{"formula": "AlCo4Fe3(100) slab", "sg": "Im-3m", "xc": "r2SCAN", "surface energy [J/m²]": 2.94}
{"formula": "Ti3AuGa2C2", "sg": "P63/mmc", "case": "(0001) surface", "xc": "r2SCAN", "surface energy [J/m²]": 1.15}
{"formula": "Nb2S3(100) slab", "sg": "Pnma", "xc": "r2SCAN", "surface energy [J/m²]": 0.06}
{"formula": "Fe2GaV3O12", "sg": "P-1", "case": "(01-1) surface", "xc": "r²SCAN+U", "surface energy [J/m²]": 0.49}
{"formula": "Pd5Ti2(51-1) slab", "sg": "C2/c", "xc": "r2SCAN", "surface energy [J/m²]": 1.80}
{"formula": "Hf3O12Tl4(001) slab", "sg": "P-1", "xc": "r2SCAN", "surface energy [J/m²]": 0.90}
{"formula": "Sc5Hg2B8", "sg": "R-3m", "case": "(0001) surface", "xc": "r2SCAN", "surface energy [J/m²]": 0.71}
{"formula": "AcO4Ta(010) slab", "sg": "C2/c", "xc": "r²SCAN+rVV10", "surface energy [J/m²]": 0.86}
{"formula": "Ba2O3PtSc(001) slab", "sg": "P4/nmm", "xc": "r2SCAN", "surface energy [J/m²]": 0.54}
{"formula": "As6HgSi3Zn2(310) slab", "sg": "C2", "xc": "r2SCAN", "surface energy [J/m²]": 0.68}
{"formula": "CuGaO6Si2(110) slab", "sg": "C2/c", "xc": "r2SCAN", "surface energy [J/m²]": 0.79}
{"formula": "AgBCsPd14S2(001) slab", "sg": "P1", "xc": "RPBE", "surface energy [J/m²]": 0.21}